First-principles data

Task: estimate the r2SCAN meta-GGA result for Mo3GaC2 (P63/mmc, #194) (fixed Cr3GaC2 cell).
Answer: K_0 430 GPa